First-principles data

formula & space group & case & method & remark & result \\
\hline
a Ge dangling bond (backed by two Si and one Ge) near the interface of SiO2 on relaxed Si0.5Ge0.5(001) & - & 0.5 Å into the Si0.5Ge0.5 from interface 2, total charge 0, reaction: Ge• + H2 → Ge-H + H & HISS + transition-state theory with a kT/h prefactor & one path at one site in one model; the released atom ends up bonded, not free; the reactants have a lower arrangement; the same calculation in HSE06 missed its lab check & decadic logarithm of the forward rate constant in 1/s, corrected for zero-point energy, at 125 °C 8.4; decadic logarithm of the forward rate constant in 1/s, corrected for zero-point energy, at 400 °C 10.5 \\
amorphous In-Ga-O with In:Ga = 1:5 & - & O atom (neighbours Ga at 1.90 Å (which has 4 O), Ga at 1.93 Å (4 O), Ga at 1.98 Å (4 O); 3.88 Å from the defect) at an O vacancy (charge +2; the missing O was bonded to 3 Ga; nearest metals Ga at 2.0 Å, Ga at 2.1 Å, Ga at 2.5 Å, In at 3.0 Å and Ga at 3.3 Å) & r2SCAN & such values missed their lab check; a learned potential made the glass & nuclear quadrupole coupling constant C_Q of ¹⁷O 2.90 MHz; EFG tensor asymmetry 0.65 \\
cyclo[CH(SiH3)CHCHCHCH](a) → Cp(a) + SiH3(a) step on a NiSi(111) slab with mixed Ni–Si termination & - & - & rev-vdW-DF2 & not checked against measurements & surface reaction energy ΔE, each adsorbate in its own cell -0.78 eV \\
amorphous In-Ga-O with In:Ga = 3:1 & - & In atom (neighbours O at 2.01, 2.05, 2.10 and 2.18 Å; nearest metal In at 3.25 Å; 2.27 Å from the defect) at an O vacancy (charge +1; the missing O was bonded to 4 In; nearest metals In at 2.2 Å, In at 2.3 Å, In at 2.3 Å, In at 2.4 Å and In at 3.6 Å) & HSE06 on r2SCAN geometries & a learned potential made the glass; it may ionize in a larger cell; this form is never the stable one in HSE06 & s contribution to the local spin moment in the PAW sphere 0.016 electrons; α minus β p-electron population in the atom's PAW sphere 0.012 electrons; d-projected spin population within the atomic PAW sphere 0.007 electrons \\
a-Si3N4 with 4.3 NH2/nm² and 4.3 NH/nm² & - & RuO4 adsorbed, slab cell with a surface area of 1.16 nm² & transition-state theory on optB88-vdW//r2SCAN+rVV10 & not checked against measurements; an electron probably moves on adsorption; its electronic state is in doubt; one patch of a glass that a learned potential made; the slab has a lower form & Arrhenius Ea for molecular desorption at 250 °C 0.78 eV; log10 of the molecular desorption rate constant in s⁻¹ at 150 °C 8.5; log10 of the molecular desorption rate constant in s⁻¹ at 250 °C 10.3; log10 of the molecular desorption rate constant in s⁻¹ at 350 °C 11.5; log10 of the molecular desorption rate constant in s⁻¹ at 450 °C 12.3 \\
HNEtMe adsorbed on bare α-Al2O3(0001) & - & adsorbed without dissociation, 0.73/nm² & r2SCAN+rVV10 & - & adsorbate net charge from Bader analysis 0.02 e; ΔE_vac on adsorption -0.70 eV \\
pseudomorphic Fe on Nb(110) & - & 2 monolayers & r2SCAN+rVV10 & - & work function (WF) 3.96 eV; minimum first-layer–substrate Nb distance 2.63 Å; Bader charge per atom in the first layer -0.25 e; abs(μ_spin) per atom (Hirshfeld, top layer) 3.15 Bohr magnetons; first moment of the top layer's d-projected DOS relative to EF -1.22 eV \\
amorphous form of InGaZnO4 & - & O atom (neighbours Ga at 1.83 Å (which has 4 O), Zn at 1.93 Å (3 O), Zn at 2.01 Å (4 O); 3.04 Å from the defect) at interstitial H (charge -1; as H on metal; nearest metals Zn at 1.7 Å, Zn at 1.7 Å, Ga at 2.8 Å, Zn at 3.4 Å and Ga at 3.5 Å) & LAK on r2SCAN geometries & such values missed their lab check; a learned potential made the glass; usually not the lowest form at this charge; includes a lasting rearrangement of the glass & nuclear quadrupole coupling constant C_Q of ¹⁷O 4.40 MHz; EFG tensor asymmetry 0.66 \\
XeF2 adsorbed on hydroxylated monoclinic HfO2(-111), with 2.3 terminal OH, 2.3 bridging OH and 2.3 H2O per nm² & - & coverage 0.76 per nm², reacted: split into Xe (unbound) and 2 × F (on Hf), 2 Xe-F bonds opened & rev-vdW-DF2//r2SCAN+rVV10 & not checked against measurements; other products may be lower & reactive adsorption energy E_ads vs. gas-phase adsorbate (more negative = stronger binding) -2.30 eV \\
WC(40-41) twin GB (WC prototype) & - & - & PBEsol & not checked against measurements; a lower structure may exist & EGB 3.291 J/m² \\
rutile GeO2 & P42/mnm & Zr on Ge's site, charge 0, atom: O with 2 Ge at 1.86 to 1.87 Å and 1 Zr at 2.04 Å, 2.0 Å from the defect & r2SCAN ΔSCF & such values missed their lab check & ΔEB(O 1s) relative to the perfect crystal -0.35 eV; initial-state term of ΔEB(O 1s) (defective minus perfect crystal) -0.38 eV; final-state contribution to the O 1s core-level shift relative to the perfect crystal 0.03 eV \\
the aqueous cleavage of the Si-Br bond of Si(SiH3)3-Br (a cluster model of silicon after a halogen's etch) by OH⁻ & - & 3 further explicit waters, etchant at 1 mol/L, direct path with no adduct & PBE0-D3(BJ)/SMD//B3LYP-D4 & this method missed its lab check; no saddle was found, so a constrained structure stands in for it; in ωB97M-V/SMD it lies below a neighboring minimum, so is no barrier from that side & Gibbs energy at 25 °C of the activated complex (forming Si···O, breaking Si···Br, transfer of H) minus that of the isolated reactants 34.9 kJ/mol \\
Si & - & (V_Si + In_Si) complex, charge +1, atom: In with 6 Si at 2.88 Å, part of the defect & HSE06 ΔSCF on r2SCAN geometries & such values missed their lab check, which had only other elements; one k-point can split like atoms by about 0.3 eV; less sure, as charge may have moved towards the hole & ΔEB(In 3d) relative to In_Si (q = -1) 1.49 eV \\
gas-phase ligand-exchange reaction MoF6 + Al(C2H5)3 → Mo(C2H5)F5 + Al(C2H5)2F & - & - & transition-state theory with Eckart tunneling on ωB97M-V//ωB97X-D3(BJ) & not checked against measurements & log10 rate constant (cm3 molecule-1 s-1, 100 °C, high-P limit) -16.6; log10 rate constant (cm3 molecule-1 s-1, 200 °C, high-P limit) -16.3; log10 rate constant (cm3 molecule-1 s-1, 300 °C, high-P limit) -16.1; log10 rate constant (cm3 molecule-1 s-1, 400 °C, high-P limit) -15.9 \\
V_O near an interface of Hf0.5Zr0.5O2/SiO2/Si(001) & - & 0.1 Å into the amorphous Hf0.5Zr0.5O2 from interface 3, the second interface of SiO2 with Hf0.5Zr0.5O2, at a site bonded to 1 Si + 1 Zr & HSE06 & one site in one model; one charge is only metastable; this method missed its lab check; includes rebonding & configuration coordinate displacement ΔQ for the +1/0 transition 10.9 amu^½ Å \\
unsupported (10-10) nanosheet of 6 cation layers taken from the wurtzite polymorph of ZnO (P6_3mc) & - & 2×1 in-plane cell, 1 excess O bonded as peroxide on each of the two surfaces per 34 Å² & r2SCAN+rVV10 & not checked against measurements & surface formation energy (mean of both faces, relative to the crystal and free O2 at 0 K) 1.75 J/m²; total energy referenced to the bulk P63mc wurtzite crystal and isolated O2 molecules (T = 0 K) 306.4 meV per cation; ΔE_rxn for bare film + O2 → surface peroxide, per O added (negative if exothermic) 0.966 eV; absolute difference in E_vac between the top and bottom surfaces 0.00 eV; IP − IP_bare (each from the bulk valence band edge and averaged over both faces) 0.95 eV \\
lead-doped Hf0.5Zr0.5O2, monoclinic P21/c polymorph, 9.38% cation-site substitution, 4.69% of O sites vacant as compensation & - & unstressed, disorder represented by a single Zr15Hf14Pb3O61 quasirandom cell & HSE06 & not checked against measurements & smallest of the three pseudocubic lattice parameters 5.180 Å; intermediate pseudocubic lattice parameter 5.184 Å; largest pseudocubic lattice parameter 5.355 Å \\
surface step CH3C(O)NCH* + O* → CH3C(O)NC* + OH* on the (111) face of rhodium & - & - & non-spin-polarized r2SCAN+rVV10//rev-vdW-DF2 & the same calculation in rev-vdW-DF2 missed its lab check; these minima needn't be the lowest & forward reaction barrier relative to the local minimum directly before the TS 1.203 eV; reverse reaction barrier, Eb,rev, from the minimum reached by downhill relaxation from the TS to the product side 1.418 eV \\
bare Cu(111) & - & ordered monolayer of the phosphonic acid C4H11O3P (R-PO(OH)2 → RPO3* + H2, R = butyl), 4.55 molecules per nm², 1 per cell & rev-vdW-DF2 & - & number of gauche torsions along the tails, Ng 0 per cell; average number of bonds anchoring the adsorbate to the surface 6 per molecule; average length of the bonds between the molecule's oxygen and surface copper 2.10 Å \\
Ca/Mo co-doped tetragonal ZrO2 (P42/nmc) with 3.12% Ca and 3.12% Mo on the cation sites & - & unstressed, disorder represented by a single Zr30CaMoO64 quasirandom cell & LDA & the same calculation in r2SCAN+rVV10 missed its lab check & orientationally averaged static dielectric constant, clamped cell 36.5; lowest principal static dielectric constant at constant strain 24.0; ε2^S (static, ε1^S ≤ ε2^S ≤ ε3^S, principal values) 40.0; maximum principal value of the clamped static dielectric tensor (constant strain) 45.5 \\
SiC & P63mc & single Shockley stacking fault (4,2) on (0001), 6H polytype, Zhdanov numbers counted towards the Si face, under 3% compressive strain along the plane's normal, counting the work against that constant stress & PBEsol on r2SCAN geometries & not checked against measurements & fault energy per unit area 3.2 mJ/m² \\
amorphous SiO2 with 4.1 OH per nm² & - & reaction O-[C5H13O2Si]* + HfCp2Me2 → O-Hf(C5H5)2Me* + [C5H13O2Si]Me (HfCp2Me2 = bis(cyclopentadienyl)dimethylhafnium) at a full inhibitor layer of trimethoxy(propyl)silane (bound by Si(nPr)(OMe)3 + H* → SiC5H13O2* + CH4O; 2.8 per nm²), 1.45 nm² cell, gas at 10 Pa & transition-state theory on ωB97M-V//r2SCAN+rVV10 & not checked against measurements; from a constrained structure, not a true saddle; one patch of a glass that a learned potential made; the slab has a lower form; with estimated vibrations & Arrhenius activation energy referenced to the adsorbed state at 250 °C 3.02 eV; log10 of the first-order rate constant for reaction of the adsorbed species, in s⁻¹, at 250 °C -17.1; log10 of the reactive sticking coefficient at 250 °C -29.2 \\
niobium-doped 2H-WS2 (P63/mmc) at a doping concentration of 2.3×10²¹ cm⁻³ (12.5% of W sites) & - & bulk layered host at its undoped r2SCAN+rVV10 lattice constants, regularly spaced neutral dopants, without spin-orbit effects & LAK on r2SCAN+rVV10 geometries & not checked against measurements & energy of the conduction valley at 0.25 of the way from K to H relative to the band edge (undoped host) 0.162 eV \\
Hf0.5Zr0.5O2 in the tetragonal P42/nmc phase with 6.25% tellurium substitution on the cation sublattice & - & unstressed, disorder represented by a single Hf15Zr15Te2O64 quasirandom cell & r2SCAN+rVV10 & - & O effective coordination number 3.2; average bond length of O 2.136 Å \\